First-principles data

formula & symmetry & case & theory & remark & result \\
\hline
HfAsP & P4/nmm & Sc substituting for Hf, 1 in 8 & DFT (PBEsol) & doubtful & substitution energy -0.1 eV \\
ordered MgBr$_{0.5}$I$_{1.5}$ & Pm & sheet, 3-layer & HSE06+D3 & - & cleavage energy 0.1 J/m2 \\
Mg$_5$CaSe$_6$ & C2/m & - & HSE06 hybrid DFT & - & calculated widest gap near the Fermi level 3.025 eV; calculated gap between filled and empty levels 3.025 eV \\
ZrHfCr$_2$N$_4$ & R3m & $\mathrm{Ni_{Cr}}$ center (site 1 of 2), 1-in-8 replacement & HISS & - & net spin moment of the cell 20.87 μB; largest spin moment on one atom 2.638 μB \\
LaInO3 & P21/m & (010) surface, 4.1 Å film & r2SCAN meta-GGA & - & electron affinity 2.4 eV \\
ZnV$_4$C$_2$S & P$\bar{6}$m2 & - & r2SCAN meta-GGA & - & volume 12 Å³/atom \\
Al$_2$Ga$_3$N$_2$As$_3$ & Cm & - & r2SCAN meta-GGA & - & lattice constant a 19.07 Å; lattice constant b 3.651 Å; lattice constant c 5.128 Å \\
ordered AlP$_{0.4}$Sb$_{0.6}$ & Imm2 & (100)-oriented surface, 4.2 Å thick film & HSE06 hybrid DFT & - & electron affinity 3.6 eV \\